Simulation summary

r²SCAN on r²SCAN+rVV10 geometries predicts that an S atom (bonded to 3 Ru of the surface) of adsorbed atomic S on adsorbate-free Ru (0001) facet (coverage 0.99 per nm²) has a ground-state QTAIM charge of S of -0.46 e, a Bader charge on S in the core-hole state, including the charge of the hole of -0.44 e and a core-hole-induced increase in the adsorbate's Bader electron count (overestimates CT) of 0.98. r²SCAN on r²SCAN+rVV10 geometries gives an S atom (in C2H5S; bonded to C, and to 2 Zn of the surface) of reacted EtSH (split into C2H5S (on Zn) and H (on O)) on clean a-InGaZnO4 slab (coverage 0.86 per nm²) (remark: one small patch, and a learned potential made the glass; other products may be lower) a ground-state QTAIM charge of S of -0.54 e, a Bader charge on S in the core-hole state, including the charge of the hole of -0.32 e and a core-hole-induced increase in the adsorbate's Bader electron count (overestimates CT) of 0.40. r2SCAN gives the point defect H_{i} in tungstenite (WS2) [P63/mmc] (2H polytype, at the measured lattice, charge -1) a 2-atom average of the S net atomic charge (Bader) at 3.6 Å from the defect center of -0.70 e, a q_Bader(S) for one atom 3.7 Å from the defect center of -0.68 e, a q_Bader(W) for one atom 3.8 Å from the defect center of 1.35 e, a 2-atom average of the W net atomic charge (Bader) at 4.1 Å from the defect center of 1.35 e, a q_Bader(W) for one atom 4.2 Å from the defect center of 1.25 e and a q_Bader(S) for one atom 4.4 Å from the defect center of -0.71 e. r²SCAN on r²SCAN+rVV10 geometries gives an S atom (in a molecule with no bond to the surface; bonded to H and C; accepting an H bond from O) of intact adsorbed EtSH on a-SiO2 (4.1 OH/nm²) (coverage 0.69 per nm²) (remark: one small patch, and a learned potential made the glass; the surface is metastable, as it has a lower form) a ground-state QTAIM charge of S of 0.02 e, a Bader charge on S in the core-hole state, including the charge of the hole of -0.03 e and a core-hole-induced increase in the adsorbate's Bader electron count (overestimates CT) of 0.10.